First-principles data

Compound	System	Method	Remark	Transition level above valence band of monolayer MoS2 (+1/-1) [eV]
H interstitial near the amorphous HfO₂/monolayer MoS₂ interface	0.2 Å into the amorphous HfO2 from interface 1, bonded to 1 O at charge +1, bonded to 1 Hf at charge -1	TASK	one site in one model; one charge is only metastable; the same calculation in HSE06 missed its lab check	2.59